DFT results

Ge1 Se1 Te1 in P3m1, trigonal was studied in DFT (LDA), where its softest optical mode frequency at q = 0 (negative if unstable) equals 73.07 cm^-1.
Ge1 La1 Ta1 in P4/nmm, tetragonal was studied in DFT-PBEsol, where its softest optical mode frequency at q = 0 (negative if unstable) equals 81.04 cm^-1.